Simulation summary

crystal  space group  functional  energy separation ΔE to the next valence band [eV]
C₃₄H₃₀N₄S₂  P1̄  r2SCAN+rVV10  0.78
KBPO4F  Cc  r2SCAN  0.00
ZnCaSrSbAs  Cmc2₁  r2SCAN+rVV10  0.36
SrBa₂PoO₆  R3̄  r2SCAN  0.08
BaNdAgTe2Se  Cmcm  r2SCAN+rVV10  0.00
RhCaNaH₆  F4̄3m  r2SCAN  0.00
LiSeH  Ama2  r2SCAN  0.59
LaSb₃Se₆  P2₁/m  r2SCAN+rVV10  0.04
BaCdZn2F8  P-1  r2SCAN  0.01
InCaRbCl₄  I4mm  r2SCAN+rVV10  0.92
K2S5  P212121  r2SCAN+rVV10  0.00
Cs4SiS4  P42/nmc  r2SCAN+rVV10  0.00
C10H10BrClN2OS  P-1  r2SCAN+rVV10  0.17
PdTl₂I₂Cl₄  C2/m  r2SCAN+rVV10  0.33
HfK₂H₆  P6̄2m  r2SCAN  0.17
SnTiNa₂Cl₈  P2/m  r2SCAN+rVV10  1.71
ZnK₂SiO₄  Pca2₁  r2SCAN  0.00
ordered Cs₁.₅Na₀.₅AuP  Pm  r2SCAN+rVV10  0.57
TaLi₅O₅  C2/m  r2SCAN  0.05
Rb2UZrO6  Fm-3m  r2SCAN  0.00
ordered CaHf₀.₅Ti₀.₅N₂  P2/m  r2SCAN  0.00
HfNaKO₃  C2/c  r2SCAN  0.01
Rb₄OI₂  I4/mmm  r2SCAN+rVV10  0.00
Ca₂Ge (dicalcium germanide)  Fm3̄m  r2SCAN  0.00